Computed values

We ran r2SCAN with HSE06 band edges + a polaron self-interaction correction on Pb on Si's site in HfSiO4 in I41/amd (in the growth that favours it most, with chemical potentials relative to the elements of -1.45 eV for Pb and -7.1 eV for Si) (remark: not converged with the cell's size; not checked against measurements) and found that its formation energy in the +1 charge state with the Fermi level at the valence band maximum is 3.06 eV. When the ligand transfer F* + AlCl(CH3)2 → CH3* + AlFCl(CH3), which hands CH3 to a top Ti atom (originally bonded to 4 O and 2 F) on fluorinated anatase TiO2(101) at an F density of 10.3 per nm² (surface area of 1.16 nm² per cell) is calculated with r2SCAN+rVV10 (remark: this method missed its lab check on barriers; a higher saddle may lie on the way; a more strongly bound state lies off this path; the path was followed in a higher electronic state), the overall energy barrier, desorption included (largest energy rise from any state to any later state) is 0.82 eV. We ran optB88-vdW//rev-vdW-DF2 on *AlH(CH3)2 + *RuCl2(CO)3 → *AlH(CH3)2Cl + *RuCl(CO)3 on the mixed Al/Ru-terminated RuAl(110) surface (remark: this method puts whole depositions too far uphill) and found that its reaction energy with each species adsorbed separately is -0.19 eV. When the reaction Si-CH3 + H2S → Si-SH + CH4 of one molecule with one Si-CH3 bond in Si30C10O55H30 model of organosilicate glass (SiCOH) with a methyl-to-silicon ratio of 1:3 (attack on Si bonded to 3 O and 1 C, cleaving one typical 1.84 Å bond to C that carries 3 H and 1 Si, at 110°, 111° and 111° to that bond) is calculated with transition-state theory on r2SCAN+rVV10 (remark: not checked against measurements; the glass is a bond-switching model; the saddle has a second imaginary mode; no tunnelling or back reaction), the pre-exponential factor including the ZPE term at 25 °C (log10 of the value in s⁻¹) is 12.2, the log10 of the reaction rate constant k in s⁻¹ at 400 °C, starting from the molecular precursor state beside the bond is -9.5, the log10 of the rate in s⁻¹, normalized per bond, at the equilibrium gas loading for 1 bar and 400 °C is -13.0, the pre-exponential factor including the ZPE term at 400 °C (log10 of the value in s⁻¹) is 11.7, the log10 of the reaction rate constant k in s⁻¹ at 900 °C, starting from the molecular precursor state beside the bond is -0.6 and the log10 of the rate in s⁻¹, normalized per bond, at the equilibrium gas loading for 1 bar and 900 °C is -4.8. When a C atom (in C7H11NZr; bonded to H, 2 C and Zr; one of 5 alike) of the adsorbed product of the step O-H* + O-Zr(C5H5)(NMe2)2* → (O)2Zr(C5H5)(NMe2)* + HNMe2 (earlier: ZrCp(NMe2)3 binds at O-H and loses NMe2 as HNMe2) on monoclinic HfO2(-111) hydroxylated to 2.3 bridged and 2.3 terminal OH groups/nm² (coverage = 0.76/nm2) is calculated with HSE06 ΔSCF on r2SCAN+rVV10 geometries (remark: not checked against measurements; the product may have lower forms), the C 1s ΔBE relative to C bonded to H, 2 C and Zr in gaseous CpZr(NMe2)3 is -0.45 eV. We ran HSE06 hybrid DFT on Al on Ge's site next to interstitial Li in diamond-cubic Ge in Fd-3m (in its lowest form at each charge) and found that its formation energy change ΔE_form of the defect in charge state 0 for a -1.5% hydrostatic change in cell volume is 61 meV, its formation energy change ΔE_form of the defect in charge state 0 for a +1.5% hydrostatic change in cell volume is -59 meV, its change in defect formation energy at -2% biaxial strain in the (001) plane, most favorable orientation, charge state 0 is 107 meV, its change in defect formation energy at +2% biaxial strain in the (001) plane, most favorable orientation, charge state 0 is -102 meV, its strain-induced shift in formation energy for the lowest-energy defect orientation, uniaxial stress along [110], -1% strain, q = 0 is 21 meV and its strain-induced shift in formation energy for the lowest-energy defect orientation, uniaxial stress along [110], +1% strain, q = 0 is -30 meV. We ran DFT (PBEsol) on Hf0.5Zr0.5O2 (polar orthorhombic Pca2₁) doped with Sr on 3.12% of the cation sublattice and charge-balanced by vacancies on 1.56% of O sites (lattice-matched to the polar phase's (001) plane under +3% biaxial strain, own minimum-energy orientation, cation disorder from a single Zr16Hf15SrO63 SQS) (remark: not checked against measurements) and found that its ΔE relative to the polar Pca2_1 film is -23.9 meV per formula unit. We ran RPBE at r2SCAN's lattice on a Sc-for-Ga substitution neighboring a B-for-Ga substitution in wurtzite gallium(III) nitride in P6_3mc, No. 186 (charge +1, Cs symmetry, local vibrational mode: the highest of 8, mainly a stretch of N-B) and found that its harmonic wavenumber ν̃ is 1011 1/cm. We ran HSE06 hybrid DFT on C on O's site with added H near the interface of amorphous Al2O3 on β-Ga2O3(-201) (3.4 Å into the β-Ga2O3 from interface 1) (remark: one site in one model) and found that its total spin magnetization in charge state +3 is 0.00 Bohr magnetons. When zinc blende ZnO with Ce on 4.17% of the cation sites and compensating vacancies on 4.17% of the cation sites (stress-free, one quasi-random Zn44Ce2O48 cell) is calculated with r2SCAN meta-GGA (remark: not checked against measurements), the energy referenced to the wurtzite polymorph is 18.9 meV per formula unit. We ran optB88-vdW//rev-vdW-DF2 on the loss of H from Ir(acac)* to give Ir(CH3C(O)CHC(CH2)O)* and H* on Ir(100) (acac: acetylacetonate) (remark: the same calculation in rev-vdW-DF2 missed its lab check) and found that its barrier height from the adsorbed reactant to the transition state is 0.68 eV. We ran r2SCAN meta-GGA on N on O's site in rutile SnO2 in P42/mnm (net spin 2 μB at charge +1 and 1 μB at charge 0) (remark: one charge is never the lowest (negative U); one charge would lose its carrier to a band) and found that its configuration coordinate displacement ΔQ for the +1/0 transition is 2.04 amu^½ Å and its max. atomic displacement, +1/0 is 0.11 Å. When a Ga atom (with a share of the trapped electrons; neighbours O at 1.87, 1.97 and 2.04 Å; nearest metal Ga at 2.54 Å; 3.99 Å from the defect) at an O vacancy holding one H (charge -1; as H on metal; the missing O was bonded to 2 In and 2 Ga; nearest metals Ga at 1.9 Å, In at 2.1 Å, In at 2.2 Å, Ga at 2.3 Å and Ga at 3.6 Å) in amorphous InGaO_x (In/Ga = 1/1) is calculated with HSE06 on r2SCAN geometries (remark: such values missed their lab check; a learned potential made the glass; metals trap two of the electrons, and in HSE06 such forms are almost never as stable as charge +1), the ⁷¹Ga QCC (C_Q) is -31.0 MHz and the electric-field-gradient (EFG) asymmetry η is 0.81. When a P-for-Si substitution neighboring a Cl-for-C substitution in 4H-silicon carbide (4H polytype, charge -1, spin 1/2, on the hexagonal site of C and the quasi-cubic site of Si, about C1 symmetry, nucleus: Si with 4 C at 1.88 to 1.90 Å, 2.67 Å from the atom with the most spin) is calculated with r2SCAN on HSE06 geometries, the net unpaired spin inside the atomic Voronoi polyhedron is 0.063 electrons. We ran harmonic transition-state theory on r2SCAN+rVV10//rev-vdW-DF2 on the dissociation of adsorbed HCOOH into adsorbed HCO and adsorbed OH on Ru(10-15) bearing 1.2 1,3-cyclohexadiene molecules per nm² (1.69 nm² cell, chd: 1,3-cyclohexadiene) (remark: the same calculation in rev-vdW-DF2 missed its lab check on clean surfaces' barriers; any barrier to entering the layer is left out) and found that its log10 γ (reaction probability per gas-phase collision with the surface, no blocking by the layer, 300 °C) is 0.0. We ran ωB97X-D3(BJ) on the transition state of the gas-phase protolysis Ti(N(CH3)2)3Cp + HI → Ti(N(CH3)2)2CpI + HN(CH3)2 (singlet pathway, elementary step 2 of 2) and found that its distance between the H and N atoms that become bonded in the reaction is 1.01 Å and its MBO(H–N) for the bond formed during the reaction is 0.93. We ran r2SCAN on r2SCAN+rVV10 geometries on 2H-MoTe2 (P63/mmc) with Ta on 2% of the Mo sites (2.6×10²⁰ cm⁻³) (bulk layered crystal, periodic array of neutral dopants, at the undoped r2SCAN+rVV10 lattice, no spin-orbit coupling) (remark: not checked against measurements; the sampled k-points may miss some valleys) and found that its ε_v − ε_F for the undoped host with a jellium background at matched hole concentration is 0.096 eV. We ran r2SCAN + Landauer transport on Ag at the Σ9 (221)[1-10] symmetric tilt grain boundary in fcc Rh (substitutional solute on the Rh site, 2.31 atoms nm⁻²) (remark: this method missed its lab check on pure metals' clean boundaries; may not be converged) and found that its ΔRA relative to the clean boundary is 0.051 fΩ m², its specific resistance is 0.456 fΩ m², its mean reflection coefficient for electrons is 50.7 % and its Landauer G/A is 1.112 ×10¹⁵ S/m². We ran HSE06 hybrid DFT on an O vacancy near the interface of HfO2/SiO2 on Si(110) (0.1 Å into the amorphous HfO2 from interface 2, the first interface of SiO2 with HfO2, at a site bonded to 2 Hf + 1 Si) (remark: one site in one model) and found that its total spin magnetization in charge state 0 is 0.00 Bohr magnetons and its d_min(Si-Hf) across the vacancy, q = 0 is 3.28 Å. When Cl_O in low-density a-InGaZnO4 (5.24 g/cm³) (O site, originally CN = 3 with r(O–Ga) = 1.84, 1.84 Å and r(O–Zn) = 2.04 Å) is calculated with r2SCAN meta-GGA (remark: a learned potential made the glass; not checked against measurements; one site in one model), the Fermi level, counted upwards from the conduction band minimum, at which the ion takes two electrons and parts into a neutral O vacancy and a distant ion (charge +1) is 0.29 eV. We ran r2SCAN molecular dynamics on the recoil ejection of Si from the surface of alpha-cristobalite SiO2 (101) (chlorine coverage: 4.9 atoms/nm²) (outward normal impulse on the silicon atom, bound to the surface via 4 oxygen neighbors and recessed 3.37 Å from the highest atom, 1.63 nm² simulation cell at 0 K) (remark: not checked against measurements; it probably has to squeeze past another atom; from the kinematics of one elastic head-on hit from behind, so not a sputtering threshold) and found that its He ion energy required to give the threshold recoil in a head-on elastic collision is 62.2 eV, its Ne ion energy required to give the threshold recoil in a head-on elastic collision is 27.9 eV, its Ar ion energy required to give the threshold recoil in a head-on elastic collision is 28.0 eV, its Kr ion energy required to give the threshold recoil in a head-on elastic collision is 36.1 eV, its Xe ion energy required to give the threshold recoil in a head-on elastic collision is 46.8 eV and its electron beam energy at the knock-on threshold is 274 keV. We ran r2SCAN meta-GGA on S on N's site next to Zr on Al's site in wurtzite AlN in P63mc (in its lowest form at each charge) (remark: not checked against measurements) and found that its lowest eigenvalue of the elastic dipole tensor in charge state -1, with the Fermi level at the VBM (positive for lattice expansion) is 25.4 eV, its middle principal elastic dipole moment at charge -1, Fermi level at VBM (sign convention: positive expands the crystal) is 33.0 eV and its most positive principal value of the elastic dipole tensor for charge state -1, Fermi level pinned at the VBM (positive for an expansive defect) is 35.0 eV. We ran ωB97X-D3(BJ) on the gas-phase oxidative addition TaHCp2 + HF → TaH2Cp2F and found that its interatomic distance of the former F–H bond in the product is 2.34 Å, its MBO of the broken F–H bond in the product is 0.00, its new Ta–F bond length in the product is 2.01 Å, its product Mayer bond order for the newly created Ta–F bond is 0.84, its new Ta–H bond length in the product is 1.76 Å and its product Mayer bond order for the newly created Ta–H bond is 0.91. We ran r2SCAN meta-GGA on a single Ta atom inserted into an organosilicate glass network (SiCOH) with a 2:3 ratio of methyl groups to Si atoms (net charge 0, mean of the cells) (remark: not checked against measurements; the glass is a bond-switching model; a saddle is unconfirmed; a lower path may be missing; an electronic state is unsure; charge or spin leaves the guest in some cells) and found that its ΔE‡ for 10 Å migration from the lowest-energy site is 5.60 eV.